r²SCAN run on BaF11Np2 (Ibam, No. 72) finished: N(EF) with SOC = 0.76 per eV per atom
r²SCAN run on Mn24Ta5 (I-43m, No. 217) finished: N(EF) with SOC = 0.72 per eV per atom, cohesive energy Ec including the spin-orbit interaction = 3.96 eV/atom
r²SCAN run on Pd3Bi2S2 (C2/m) finished: N(EF) with SOC = 0.32 per eV per atom
r²SCAN run on Au2CaIn2Mg2 (R-3m, No. 166) finished: N(EF) with SOC = 0.36 per eV per atom